Cs1 In1 S2 in C2/c | r2SCAN (remark: doubtful: two programs disagree under PBEsol) | unit-cell edge length a: 8.274 Å